Calculated properties

Q: What does DFT-r2SCAN give for Sn at the coincidence interface of Cu(001) with TiN(001) (most stable site, one solute atom per 0.83 nm², matched at 13:9 surface cells, rotated by 33.7°, TiN strained by 1.5% and 1.5%) (remark: an idealized interface, with no sites tried inside the TiN)?
A: The minimum Sn-Cu distance from the solute is 2.58 Å, the net Bader charge of the Sn solute is 0.34 e and the site volume of the Sn solute from Voronoi tessellation is 14.7 Å^3.